scalar-relativistic r²SCAN predicts that an isolated pair of neutral Ar and Ta atoms (lowest electronic state found, classical scattering by the repulsive part of the potential, by centre-of-mass energy) (remark: not checked against measurements) has a diffusion cross-section Q⁽¹⁾ at E = 100 eV of 4.30 Å², a diffusion cross-section Q⁽¹⁾ at E = 300 eV of 2.61 Å², a diffusion cross-section Q⁽¹⁾ at E = 1000 eV of 1.39 Å² and a diffusion cross-section Q⁽¹⁾ at E = 3000 eV of 0.718 Å².